According to PBEsol on r²SCAN+rVV10 geometries, a shorted thin-film capacitor of wurtzite-structured AlN(0001) with O-terminated RuO$_{2}$(101) as top and bottom electrodes (8 cation planes thick, rutile RuO2 strained to fit the film, single domain, polarized from bottom to top, with one N moved from the film's outermost layer into the electrode at the bottom interface, one per 50 Å², neutral cell) (remark: not checked against measurements; an electrode reconstructed; the vacancy moved or changed its form; the defect may be spread over several sites) has an energy to remove that N from the film and insert it into the electrode of -1.30 eV. According to PBEsol on r²SCAN+rVV10 geometries, a shorted thin-film capacitor of wurtzite-structured Al$_{0.67}$Sc$_{0.33}$N(0001) with Rh-terminated RhAl(001) as top and bottom electrodes (8 cation planes thick, ordered alloy with zigzag chains of the rarer cation, CsCl-type RhAl strained to fit the film, abrupt single-domain model, polarized from bottom to top, with one N moved from the film's outermost layer into the electrode at the top interface, one per 83 Å², neutral cell) (remark: not checked against measurements; the electrode is strained by up to 5.3%) has an energy to remove that N from the film and insert it into the electrode of 4.17 eV.